| Compound | Symmetry | Case | Functional | Longest Ge bond length in the first coordination shell [angstrom] | Lattice strain Δd/d$_0$ of the (001) planes [%] |
|---|---|---|---|---|---|
| ordered Sn$_{0.25}$Ge$_{0.25}$Si$_{0.5}$O$_2$ | P2/m, No. 10 | -2.4% isotropic strain within the (001) plane | GGA-PBE | 1.949 | 2.546 |